Calculated properties

1. C15 TiCo2 (Fd-3m), Al incorporated on the Co sublattice (Al_Co), site fraction 1/16: HSE06 energy of substitution -1.8 eV
2. Pd2Au3In (Fddd), Ga incorporated on the In sublattice (Ga_In), dopant: Ga, 25%: MGGAC electronic density of states near the Fermi level (within about 0.4 eV) 0.324 states/eV per atom